Calculated properties

When Rb4SnS4 in P-43m is calculated with GGA-PBE, the formation energy is -0.95 eV per atom.
When NaLiS2 in P-3m1 is calculated with PBEsol+D3(BJ), the formation energy is -1.01 eV per atom.
When CsTi2CP in P4mm is calculated with GGA-PBEsol, the formation energy is -0.44 eV per atom.
When Ba2O6PbTi in P4mm, #99 is calculated with MACE-MPA-0 (machine-learned potential), the formation energy is -2.53 eV per atom.
We ran GGA-PBE on Nb3O8V in C222, #21 (remark: doubtful: it includes the strain energy of another functional's geometry) and found that its formation energy is -2.42 eV per atom.
When monoclinic NbTe2 in C2/m is calculated with PET-OMAD-S (machine-learned potential) (remark: doubtful: it includes the strain energy of another functional's geometry), the formation energy is -0.47 eV per atom.
We ran PET-OMat-S (machine-learned potential) on AuCu6 in R-3m, #166 and found that its formation energy is 0.05 eV per atom.
We ran GGA-PBE on Fe6Ge3LuSi3 in P-6m2, #187 (remark: doubtful: it includes the strain energy of another functional's geometry) and found that its formation energy is -0.39 eV per atom.
When HfO6PbRu2 in P4/mmm, #123 is calculated with MACE-MPA-0 (machine-learned potential), the formation energy is -1.28 eV per atom.
We ran AM05 on Co6Ge4Si2Ti in P-6m2, #187 and found that its formation energy is -0.50 eV per atom.
We ran GGA-PBEsol on PtNiAgCu5 in Pmm2 and found that its formation energy is 0.00 eV per atom.
We ran GGA-PBEsol on HgTe2Zn in P3m1, #156 and found that its formation energy is -0.24 eV per atom.